First-principles data

HSE06 gives Si on Zr's site next to Ti on Zr's site in monoclinic ZrO2 (space group P21/c) (charge +1, spin 1/2, about C1 symmetry, nucleus: O with 3 Zr at 2.12 to 2.24 Å and 1 O at 2.14 Å, with the most spin) (remark: a lower, rearranged state exists) a smallest-magnitude principal value of the ¹⁷O hyperfine tensor of 8.21 MHz, an intermediate-magnitude principal value of the ¹⁷O hyperfine tensor of 8.86 MHz, a principal component of A(¹⁷O) with the largest absolute value of -260 MHz and a core-polarization contribution to the ¹⁷O isotropic hyperfine coupling constant of 77.0 MHz.